Computed values

Cu2InGaS4 (space group I-4) by hybrid DFT (HSE06) → calculated lowest direct band-gap energy E_dir 3.213 eV
ScAlN2 (space group R3m), P = 12 GPa by hybrid DFT (HSE06) → calculated lowest direct band-gap energy E_dir 4.463 eV
ZnTeO4 (space group P2/c), (010) in-plane biaxial strain of +3.6% by hybrid DFT (HSE06) → calculated lowest direct band-gap energy E_dir 2.677 eV, E_strain 23.37 meV/atom, direction-averaged in-plane stress σip (positive for tension) 8.907 GPa
NaInSeTe (space group R3m) by vdW-DF-C09 → calculated lowest direct band-gap energy E_dir 0.329 eV
RbCu3SSe (space group P3m1), on the lattice of CsCu3SSe by hybrid DFT (HSE06) → calculated lowest direct band-gap energy E_dir 2.942 eV
Pb2Mn2S3Te (space group Pm) by hybrid DFT (HSE06) → calculated lowest direct band-gap energy E_dir 2.204 eV, largest single-site spin moment (m_max) 4.435 μB
Cd2Mg2STe3 (space group Pmm2) by r2SCANh → calculated lowest direct band-gap energy E_dir 2.264 eV
ZnHfO3 (space group R-3) by DD-RSH-CAM → calculated lowest direct band-gap energy E_dir 7.260 eV